Q: What does HSE06@PBE give for the (001) surface plane of lead(II) iodide in No. 136 (7.1 Å thin film)?
A: The valence band maximum below the vacuum level is 6.02 eV.

Task: estimate the PBEsol result for the (001) surface plane of lutetium tantalate in No. 13 (7.9 Å thin film).
Answer: valence band maximum below the vacuum level 6.33 eV